TiV [P4/nmm]; r²SCAN; volume dependence of the magnetic moment, ∂ln m/∂ln V 2.92; incompressibility K 104 GPa
Zr$_6$CrTe$_2$ [No. 189]; r²SCAN; formation energy -0.49 eV/atom